{"compound": "diamond cubic Si", "system": "Si-Sn pair (Siᵢ–Sn(Si)), charge +1, spin 1/2, about Cs symmetry, nucleus: Si with 4 Si at 2.35 to 2.44 Å and 1 Sn at 2.68 Å, 2.43 Å from the atom with the most spin, mean of 2 alike", "method": "hybrid DFT (HSE06)", "remark": "this charge is never the stable one; the isotropic part lacks core polarization", "weakest principal silicon-29 hyperfine coupling [MHz]": -34.8, "median-magnitude eigenvalue of A(²⁹Si) [MHz]": -35.0, "²⁹Si HF tensor principal value A_ii (largest in magnitude) [MHz]": -44.9}